hexagonal ditantalum nitride(11-22) surface (No. 162) was studied in DFT (r2SCAN), where its surface formation energy equals 2.98 J/m2.
Within DFT (PBE), tetragonal CsCu2Se2(101) surface (No. 139) is found to have a surface formation energy of 0.21 J/m2.
Within DFT (r2SCAN), Heusler LuNi2Sn(111) surface (No. 225) (spin polarization neglected) is found to have a surface formation energy of 1.50 J/m2.
α-lithium gallate(10-14) surface was studied in r²SCAN+rVV10, where its surface formation energy equals 1.08 J/m2.